{"formula": "intermetallic TiMoRu2", "sg": "P4/mmm", "case": "uniaxial strain ∥ [001]: +3%, transverse dimensions constant", "xc": "DFT (PBE)", "density of states N(E) averaged over approximately EF ± 0.2 eV [states/eV per atom]": 0.797, "mean carrier speed at the Fermi energy [10⁵ m/s]": 4.297, "σ_uniaxial (tensile > 0) [GPa]": 9.251}
{"formula": "α-magnesium sulphate", "case": "uniaxial strain ∥ [010]: -2.25%", "xc": "PBE0@PBE", "computed smallest direct gap [eV]": 8.842}
{"formula": "lead niobium titanium oxide (Pb2NbTiO6)", "sg": "Pmm2", "xc": "DFT (PBE)", "atomic volume [Å^3/atom]": 13.1}
{"formula": "sodium copper gallium sulfide (NaCuGaS3)", "sg": "Imm2", "case": "keeping the NaCuInS3 lattice", "xc": "PBE+D4", "density of states N(E) averaged over approximately EF ± 0.2 eV [states/eV per atom]": 0.481}
{"formula": "silver gold oxide (AgAuO)", "sg": "Cmme", "xc": "DFT (PBEsol)", "conduction-band effective mass [m_e]": 0.43}
{"formula": "Al2NAs", "sg": "R3m", "xc": "r²SCAN+rVV10", "density of states N(E) averaged over approximately EF ± 0.2 eV [states/eV per atom]": 0.128}
{"formula": "w-boron nitride", "sg": "P63mc", "case": "biaxial ε∥ = -1%, (11-20) plane", "xc": "non-SCC DFTB (tight binding)", "strain energy Es [meV atom⁻¹]": 2.981, "average in-plane normal stress (+ tensile, − compressive) [GPa]": -7.707}
{"formula": "strontium lead zirconium oxide (SrPbZr2O6)", "sg": "I-42m", "case": "uniaxial strain ∥ [100]: +3%", "xc": "DFT (PBEsol)", "conduction-band effective mass [m_e]": 0.46}